HSEsol predicts that GaAl3BAs5(100) (Imm2, #44) (film thickness 7.7 Å) has an ionization potential of 5.44 eV.
PBEsol+DMFT predicts that a free-standing 2D crystal of Ni2PTe2 (P63/mmc, #194) (1L) has a largest persistent d-electron local moment in the paramagnet of 0.054 μ_B, a largest unscreened (instantaneous) d-shell local moment of 1.014 μ_B and a mass enhancement factor of 1.128.
LDA (VWN) predicts that Fe substituting for Co (site 3 of 5) in Ir2Rh3Co5 (P3m1) (20% Fe) has a mean density of states in a window of roughly ±0.4 eV centred on EF of 1.376 states/eV per atom, a DOS spin polarization near EF of -3.86 %, a total magnetic moment per cell of 8.68 μ_B and a max. atomic spin moment ms of 2.341 μ_B.
PBEsol+DMFT predicts that Fe8Ir (C2/m, #12) has a largest persistent d-electron local moment in the paramagnet of 1.919 μ_B and a largest unscreened (instantaneous) d-shell local moment of 2.407 μ_B.
DFT-PBEsol gives EuCd2Sb2(0001) (P-3m1, #164) (film thickness 7.4 Å) a magnetic moment per atom of 1.40 μ_B/atom.
DFT-HSE06 gives a neutral Ru-on-Rh antisite (Ru_Rh) in YRuRh2C (P4/mmm, #123) (30-atom cell, chemical potentials of the pure elements) (remark: doubtful: it includes the strain energy of another functional's geometry) a formation energy of 0.40 eV.
DFT-PBEsol predicts that MoPd2Ge3(010) (Pmc21, #26) (film thickness 9.3 Å) has a mean density of states in a window of roughly ±0.2 eV centred on EF of 0.635 states/eV per atom.
DFT-HSE06 gives Y2AgSe(110) (Cmcm, #63) (film thickness 11.7 Å) a work function Φ of 2.84 eV.
MEAM (force field) predicts that Pt5Ni4 (C2/m) (remark: without LO-TO splitting) has a top zone-centre optical mode of 221 cm^-1.
DFT-HSE06 predicts that a neutral S vacancy (next to 2 Nb and 1 Re) in NbReS2Te2 (Imm2) (36-atom cell, from the pure elements) (remark: doubtful: it includes the strain energy of another functional's geometry) has a formation energy of 3.58 eV.
DFT (LDA) gives a neutral vacant Na site (Vac_Na) (site 1 of 2) in Na2CdMnCl6 (R3, #146) (30-atom cell, chemical potentials of the pure elements) (remark: doubtful: it includes the strain energy of another functional's geometry) a formation energy of 3.60 eV.
r²SCAN+rVV10 predicts that Sc3Hf3MnTe2 (P-62m, #189) has a magnetic moment per atom of 0.33 μ_B/atom.